First-principles data

Q: What does r2SCAN with HSE06 band edges give for Nb vacancy in CuNbS3 (space group Pnma) (in the growth that favours it most)?
A: The formation energy with Fermi level in mid gap is 1.90 eV.